Computed values

| Formula | Space group | Case | Theory | Remark | Electron affinity [eV] |
|---|---|---|---|---|---|
| WSeTe | P63mc, No. 186 | sheet, 3L | PBE+D3(BJ) | doubtful | 5.01 |
| rock-salt LuN (001) | - | film 11.9 angstroms in thickness | rev-vdW-DF2 | - | 3.43 |
| MoSSe | Pnma | sheet, 4 layers | LDA | - | 4.40 |
| ordered MgS0.5Se0.5 (11-20) | P3m1, No. 156 | film 10.4 angstroms in thickness | PBE | - | 3.27 |